HSE06 gives the (100) surface of Y2O2Te [I4/mmm] (7.8 Å film) a calculated smallest direct gap of 1.387 eV.